Calculated properties

With PBE, we obtain for MgZnO2 (#156) (biaxially strained by +3% in the (0001) plane, cell otherwise fixed) a directional harmonic mean hole mass ⟨1/mh*⟩⁻¹ of 0.882 m_e, an energy difference ΔE with respect to the unstrained lattice of 18.51 meV/atom and an average in-plane stress (tensile positive) of 7.632 GPa.